First-principles data

When a Ge_As center in Cd3AsI3 [Pm, no. 6] (1 of 4 replaced) is calculated with GGA-PBEsol (remark: doubtful), the total magnetic moment per cell is 0.331 Bohr magnetons and the largest local spin magnetic moment μ_spin is 0.063 Bohr magnetons.

We ran GGA-PBEsol on a Sb_Ti center in pseudobrookite MgTi2O5 (1 of 12 replaced) and found that its total magnetic moment per cell is 0.947 Bohr magnetons and its largest local spin magnetic moment μ_spin is 0.115 Bohr magnetons.

When a Sb_Mn⁰ center in LiMnSb [P4/nmm, no. 129] (24-atom supercell) is calculated with AM05, the total magnetic moment per cell is 4 Bohr magnetons and the largest local spin magnetic moment μ_spin is 3.949 Bohr magnetons.

We ran HSE on a Cu_Hf⁰ center in InCuHfSe3 [Cmcm, no. 63] (36-atom supercell) (remark: doubtful) and found that its total magnetic moment per cell is 0.494 Bohr magnetons and its largest local spin magnetic moment μ_spin is 0.048 Bohr magnetons.

When a Pb_Bi center in YBiO3 [C2/c, no. 15] (1 of 8 replaced) is calculated with r²SCAN, the total magnetic moment per cell is 1 Bohr magnetons and the largest local spin magnetic moment μ_spin is 0.231 Bohr magnetons.

We ran DD-PBE0 on a Cl_Se center (site 3 of 7) in ordered In0.25Ga0.75Se0.875S0.125 [P3m1, no. 156] (1 of 21 replaced) (remark: doubtful) and found that its total magnetic moment per cell is 1 Bohr magnetons.

When a V_Bi⁰ center (site 1 of 2) in Bi2InFeO6 [R3, no. 146] (30-atom supercell) is calculated with WC, the total magnetic moment per cell is 12 Bohr magnetons and the largest local spin magnetic moment μ_spin is 3.856 Bohr magnetons.

We ran optB86b-vdW on a Cd_B center in Ba2MgB2O6 [R-3m, no. 166] (1 of 8 replaced) and found that its total magnetic moment per cell is 1 Bohr magnetons and its largest local spin magnetic moment μ_spin is 0.169 Bohr magnetons.

We ran BEEF-vdW on a Sc_Zr center in a sheet of ordered Zr0.5Ti0.5SeTe (1 of 12 replaced) (remark: doubtful) and found that its total magnetic moment per cell is 1 Bohr magnetons.

We ran GGA-PBEsol on Ag substituting for Ta in Ta2VO6 [P42/mnm] (1 in 8) (remark: not the ground state) and found that its total magnetic moment per cell is 8 Bohr magnetons and its largest local spin magnetic moment μ_spin is 1.883 Bohr magnetons.

We ran LDA on a V_In⁰ center (next to 4 Sb) in ordered In0.5Al0.5As0.25Sb0.75 [Pm, no. 6] (32-atom supercell) (remark: doubtful) and found that its total magnetic moment per cell is 0.429 Bohr magnetons and its largest local spin magnetic moment μ_spin is 0.045 Bohr magnetons.

When Se substituting for I (4-fold site) in Rb3Li2I5 [Immm] (1 in 25) is calculated with r²SCAN, the total magnetic moment per cell is 1 Bohr magnetons and the largest local spin magnetic moment μ_spin is 0.487 Bohr magnetons.

We ran LDA on a V_Cd⁰ center in wurtzite-stannite Li2CdGeS4 (32-atom supercell) and found that its total magnetic moment per cell is 2 Bohr magnetons and its largest local spin magnetic moment μ_spin is 0.419 Bohr magnetons.

When a Mn_Ag center (site 1 of 2) in BeAg2SiSe4 [I-4, no. 82] (10% Mn-doped) is calculated with r²SCAN, the total magnetic moment per cell is 4.074 Bohr magnetons and the largest local spin magnetic moment μ_spin is 4.011 Bohr magnetons.

We ran MS0 on a Se_V center in scheelite ScVO4 (1 of 8 replaced) and found that its total magnetic moment per cell is 0.999 Bohr magnetons and its largest local spin magnetic moment μ_spin is 0.934 Bohr magnetons.

We ran GGA-PBEsol on a V_N⁰ center (next to 3 In and 1 Y) in YIn6GaN8 [P-42m, no. 111] (32-atom supercell) (remark: doubtful) and found that its total magnetic moment per cell is 0.190 Bohr magnetons and its largest local spin magnetic moment μ_spin is 0.019 Bohr magnetons.